First-principles data

| Crystal | Symmetry | Case | Functional | Remark | Result |
|---|---|---|---|---|---|
| rutile (TiO2) | - | Ru_Ti, charge +1, spin 3/2, about D2h symmetry, nucleus: Ti with 6 O at 1.90 to 2.00 Å, 3.01 Å from the atom with the most spin, mean of 2 alike | r2SCAN on HSE06 geometries | hardly checked against measurements for such a metal; in a test radical the isotropic part was over 25% off the all-electron value | isotropic HFCC of titanium-47 -3.90 MHz; dipolar hyperfine constant T for ⁴⁷Ti (A∥ = a_iso + 2T) -0.46 MHz |
| monoclinic HfO2 | P2_1/c, monoclinic | Ti_Hf-F_O complex, charge 0, spin 1/2, on the O site with 3 Hf at a mean 2.08 Å, about C1 symmetry, nucleus: Ti with 6 O at 2.00 to 2.32 Å and 1 F at 2.21 Å, part of the defect and with the most spin | HSE06 | transition-metal guests' couplings missed their lab check; much of the isotropic part may be the PAW potential's error; the orbital term is left out, and may be large | isotropic HFCC of titanium-47 47.2 MHz |
| wurtzite AlN | P63mc | Ti on Al's site next to Zn on Al's site, charge -1, spin 1/2, about Cs symmetry, nucleus: Ti with 4 N at 1.90 to 2.10 Å, part of the defect and with the most spin | r2SCAN on HSE06 geometries | transition-metal guests' couplings missed their lab check; much of the isotropic part may be the PAW potential's error; the orbital term is left out, and may be large; in a test radical the isotropic part was over 25% off the all-electron value | isotropic HFCC of titanium-47 25.9 MHz |
| beta-Ga2O3 | C2/m | C on O's site next to Ti on Ga's site, charge 0, spin 1/2, on the Ga site with 6 O at a mean 2.00 Å and the O site with 3 Ga at a mean 1.87 Å, about Cs symmetry, nucleus: Ti with 1 C at 1.91 Å and 5 O at 1.92 to 2.15 Å, part of the defect, 1.91 Å from the atom with the most spin | PBEsol on HSE06 geometries | transition-metal guests' couplings missed their lab check; this charge is never the stable one; much of the isotropic part may be the PAW potential's error; the orbital term is left out, and may be large | isotropic HFCC of titanium-47 4.49 MHz |